Calculated properties

Compound; Space group; Case; Theory; Result
SrLi2GeSe4; I-42m; pressurized to 1.5 GPa; SCAN; hole effective mass (harmonic mean over directions) 0.614 mₑ
ordered Sn0.25Si0.75S2; C2; -; N12; electron effective mass m* 0.68 mₑ
BeFeSi; I4mm; -; RPA@r2SCAN; E_f -0.3 eV per atom
NaNCO; Cm; on the lattice of AgNCO; r2SCAN+rVV10; "mean distance to the closest neighbouring atom 1.496 Å; mean radius of the first coordination shell around the sodium site 2.435 Å"
C18H8Se4; P21/c; -; revTPSS; hole effective mass (harmonic mean over directions) 1.276 mₑ
RhAgCs2Cl6; Fm-3m; -; rSCAN; cell volume per atom 26 Å³ per atom
HfGa2ZnO6; P-6m2; -; rev-vdW-DF2; cell volume per atom 12 Å³ per atom
SnVS2Se2; Pm; +1.5% isotropic strain within the (100) plane; rev-vdW-DF2; "distance from Se to its farthest first-shell neighbor 2.698 Å; out-of-plane strain normal to (100) -1.613 %"